Al2Se5 (C2/m), (001) surface | r2SCAN+rVV10 (remark: perhaps lowered by a distortion) | γ_surf 0.17 J m-2
ordered GeTe0.25Se0.75 (Pmn2_1, no. 31) | HSE06 | calculated E_g (direct) 0.94 eV | calculated E_g^SOC 0.82 eV
AgScSe2 (P3m1), (01-13) surface | r2SCAN (remark: perhaps lowered by a distortion) | γ_surf 0.44 J m-2
Al8SiO14 (Cm, no. 8) | r2SCAN | cell volume per atom 9.6 Å³ per atom